SiGe (F-43m) with Al on 3.12% of the Si sites (7.3×10²⁰ cm⁻³), ordered alloy, periodic array of neutral dopants, at the undoped r2SCAN lattice, no spin-orbit coupling
functional: HSE06 on r2SCAN geometries
remark: not checked against measurements
valence-band shift ΔEv relative to the undoped crystal, aligned at the host cores: 0.122 eV
unfolded spectral weight of the valence band maximum: 97 %
Al character at the top of the valence band: 1.9 %
EC(doped) − EC(undoped) with the host cores aligned: 0.048 eV
CBM spectral weight: 99 %
CBM weight on Al: 0.7 %

GaN (P63mc), Ca on Ga's site at the I2 stacking fault on (0001), charge -1
functional: DFT-r2SCAN
remark: not checked against measurements
dopant segregation energy at the site closest to the fault plane, taken from the side of the polar fault with the lower dopant energy, negative values meaning segregation is favored: 0.246 eV
dopant segregation energy at the most favorable site near the fault, taken from the side of the polar fault with the lower dopant energy, negative values meaning segregation is favored: 0.171 eV

Ca2Pd2Cd (Immm), structure optimized with r2SCAN, axes chosen so that c > b > a
functional: PBEsol + Boltzmann transport with a constant mean free path
remark: the same calculation in r2SCAN missed its lab check
ordinary Hall coefficient R0 at 295 K in a weak field parallel to a (negative for electron-like carriers): 0.054 ×10⁻¹⁰ m³/C
low-field ordinary Hall constant at 295 K for a field applied along the b direction (positive if hole-like): 0.055 ×10⁻¹⁰ m³/C
low-field ordinary Hall coefficient RH at 295 K for B ∥ c: -0.712 ×10⁻¹⁰ m³/C
ordinary Hall coefficient R0 in the weak-field limit at 295 K, averaged over directions (negative for electron-like carriers): -0.201 ×10⁻¹⁰ m³/C

vanadium disilicide (P6222), Ge atom occupying a vanadium lattice site
functional: RPBE + defect scattering theory
remark: not checked against measurements; only the initial slope, as a whole at.% may add far less
orientationally averaged specific residual resistivity (dilute limit): 67.8 μΩ cm per at.%

the aqueous conversion of C5H8O2 (singlet, protonated at C) to C5H8O2 (singlet, closed by a hydrogen bond from an acidic OH to another of its oxygens, protonated at carbonyl O), ligand, in any protonation state: acetylacetonate
functional: r2SCAN-D4/SMD//B3LYP-D4 with no outer waters
remark: not checked against measurements
standard Gibbs free energy change at 25 °C: -13.5 kJ mol⁻¹

amorphous Al2O3 surface with an OH density of 7.2 nm⁻², reaction O-H* + HfCp2Cl2 → O-Hf(C5H5)2Cl* + HCl (HfCp2Cl2 = dichlorobis(cyclopentadienyl)hafnium), at a gas pressure of 10 Pa, in a 1.11 nm² simulation cell
functional: transition-state theory on ωB97M-V//r2SCAN+rVV10
remark: r2SCAN+rVV10 missed its lab check on sticking probabilities; no saddle was found; one patch of a glass that a learned potential made; the slab has a lower form; with estimated vibrations
log10 of the reaction probability at 250 °C: 0.0

electron-impact fragmentation of BCl2(OH2) gas into the cation BCl(OH2)⁺ and the atomic anion Cl⁻
functional: ωB97M-V//ωB97X-D3(BJ)
remark: not checked against measurements
0 K thermochemical limit for the reaction: 7.41 eV

indium monophosphide (F-43m), CTB on (111), rotational twin, p-type, carrier concentration 10×10^20 cm^-3
functional: PBEsol on r2SCAN geometries
remark: not checked against measurements
planar fault energy: 9.5 mJ/m²

La–Al co-doped polar o-phase Hf0.5Zr0.5O2 (Pca2_1) with La on 3.12% and Al on 3.12% of cation sites, compensated by vacancies on 1.56% of O sites, relaxed lattice parameters and positions (zero stress), one Hf15Zr15LaAlO63 SQS, no configurational averaging
functional: DFT-HSE06
remark: not checked against measurements
calculated band gap (counting any defect levels): 5.1 eV

metathesis reaction GeH4 + SiH3N(CH3)2 → GeH3N(CH3)2 + SiH4 in the gas phase
functional: PW6B95-D3(BJ)//ωB97X-D3(BJ)
remark: not checked against measurements
ΔrH(298 K): 46.6 kJ mol⁻¹

the reaction CH2C(C)CH2* → CH2C(C)CH* + H* on Si-terminated tetragonal MoSi2(112)
functional: RPBE//rev-vdW-DF2
remark: not checked against measurements; the surface itself rearranges
reaction energy with each species adsorbed separately: 0.05 eV

lone Sb adatom on a suspended 1T-PtSe2 sheet, one layer thick, with a single Pt vacancy, deposited from above, final relaxed position, 47 atoms in the periodic sheet
functional: HSE06+rVV10 on r2SCAN+rVV10 geometries
highest occupied eigenvalue aligned to the electrostatic vacuum potential on the atom's side: -5.13 eV
E_LUMO − E_vac (atom side): -4.64 eV